Simulation summary

Formula  Symmetry  Functional  Remark  Mixing energy relative to BaS and BaTe in the Fm-3m structure [meV/atom]
Ba4TeS3  Pm-3m  PW91  doubtful: it includes the strain energy of another functional's geometry  72.43
Ba2TeS  P4/mmm  r2SCAN+D3(BJ)  -  93.89